DFT results

## ScInB$_2$O$_6$ [R-3]
HSE06+BSE results
ground-state direct-exciton binding energy: 1.243 eV
E$_X$ (lowest bright state): 5.074 eV
refractive index at λ = 589 nm from the Bethe–Salpeter equation: 1.940

## M'-LuTaO$_4$, (010) in-plane biaxial strain of -0.75%
HSE06+BSE results
remark: doubtful
ground-state direct-exciton binding energy: 1.091 eV
E$_X$ (lowest bright state): 5.227 eV
threshold energy for strong absorption (10 per micrometer): 5.293 eV
R at 589 nm: 14.14 %
index of refraction n for 589 nm light: 2.206

## ScOF [Pmmn]
G0W0+BSE results
ground-state direct-exciton binding energy: 1.281 eV
E$_X$ (lowest bright state): 6.655 eV
refractive index at λ = 589 nm from the Bethe–Salpeter equation: 1.858

## C$_2$N$_2$Te [Cmce]
HSE06+BSE results
ground-state direct-exciton binding energy: 1.525 eV
refractive index at λ = 589 nm from the Bethe–Salpeter equation: 1.984

## Sn$_2$H$_2$Cl$_4$ [P2$_1$/c]
G0W0+BSE results
ground-state direct-exciton binding energy: 0.977 eV
E$_X$ (lowest bright state): 4.679 eV
refractive index at λ = 589 nm from the Bethe–Salpeter equation: 1.941

## α-quartz GeO2 [P3121], -1% uniaxial strain along [0001]
HSE06+BSE results
ground-state direct-exciton binding energy: 0.814 eV
E$_X$ (lowest bright state): 4.818 eV
refractive index at λ = 589 nm from the Bethe–Salpeter equation: 1.801
experiment: unstrained GeO2 (quartz, P3121): refractive index 1.735

## Ba2LaTaO6 [R-3]
HSE06+BSE results
remark: doubtful
ground-state direct-exciton binding energy: 0.670 eV
E$_X$ (lowest bright state): 4.798 eV
refractive index at λ = 589 nm from the Bethe–Salpeter equation: 2.192

## MgLa2ZrO6 [R-3], +1% biaxial strain in the (0001) plane
HSE06+BSE results
remark: doubtful
ground-state direct-exciton binding energy: 0.676 eV
E$_X$ (lowest bright state): 5.350 eV